Pb3NiTa2O9 (Cm, No. 8)
functional: PBE+U
largest spin moment on one atom: 1.800 μB